Computed values

Task: estimate the r²SCAN result for the (001) surface of Pt5Se4 (P21/c) (ending in Pt over 2 Se).
Answer: isotropic surface stress f (tensile positive) 1.0 N/m

Task: estimate the HSE06 result for a configurationally random alloy of SnSSe (Se content 62.5%) (Pnma, no. 62).
Answer: bandgap to the zone-center conduction band edge 1.34 eV, conduction band edge near k = (0, 0.49, 0.12) relative to the VBM 1.40 eV and conduction band edge near k = (0, 0, 0.16) relative to the VBM 1.49 eV

Q: What does r²SCAN give for the (110) surface of Th6Mn23-type Zr6Fe23 (Fm-3m) (ending in Zr2Fe11 over 2 Fe and, on the other side, ending in 2 Fe over 2 Zr)?
A: The average surface formation energy is 2.39 J m-2 and the average isotropic surface stress (positive = tensile) is 1.6 N/m.

Task: estimate the r²SCAN result for a substitutional Ta impurity at the Mo site next to a substitutional O impurity at the S site (Ta(Mo)–O(S)) in molybdenite (MoS2) (P6_3/mmc, no. 194).
Answer: lowest energy found relative to the nearest-neighbour configuration for defects 3.98 Å apart in charge state -1 0.24 eV, lowest energy found relative to the nearest-neighbour configuration for defects 4.61 Å apart in charge state -1 0.29 eV and lowest energy found relative to the nearest-neighbour configuration for defects 5.08 Å apart in charge state -1 0.24 eV